* α-cristobalite SiO2(101) with a single-silanol density of 4.9 nm⁻², gain peak (mostly the antisymmetric N-H stretch of NH2 bonded to Hf) in the infrared difference spectrum (after less before, reacting groups only, field normal to the surface, 20 cm-1 line width) of the step O-HfI3* + NH3 → O-HfI2(NH2)* + HI (earlier: HfI4 binds at O-H and loses I as HI), 1.6 nm² per periodic cell: r2SCAN+rVV10 (remark: such values missed their lab check in r2SCAN+rVV10; the product may have lower forms) harmonic wavenumber 3563 cm-1
* a-Si3N4 with 4.3 NH2 sites/nm² and 4.3 NH sites/nm², band of the wag of NH2 bonded to Si (mixed with the rock of CH3 bonded to Si; the lower in wavenumber of 2 such; one mode per cell) at the reacting site after the step N-H* + SiMe3(NMe2) → N-SiMe3* + HNMe2, 1.2 nm² per periodic cell: rev-vdW-DF2 (remark: such values missed their lab check in r2SCAN+rVV10; one small patch, and a learned potential made the glass; the product may have lower forms; less sure, as it couples to atoms that were held) harmonic wavenumber 656 cm-1
* H–Si(100)(2×1) with one Si–H bond per dimer atom, band of the bend of SiH bonded to three Si (2 modes per cell) at the reacting site before the step Si-H* + B2H6 → Si-B2H5* + H2, 1.2 nm² per periodic cell: GGA-PBEsol harmonic wavenumber (intensity-weighted mean) 583 cm-1